DFT results

RPBE predicts that a single molybdenum adatom at an A-type step, with its square microfacet, on Re(0001) (remark: the same calculation in r2SCAN+rVV10 missed its lab check on metal adatoms) has an adsorption energy at the base of the step, with respect to an isolated atom (negative means binding) of -5.701 eV. r²SCAN+rVV10 predicts that a single Cu atom adsorbed at the B step edge (triangular microfacet) of Ag(111) (remark: this method missed its lab check on metal adatoms) has an adsorption energy at the base of the step, with respect to an isolated atom (negative means binding) of -3.397 eV.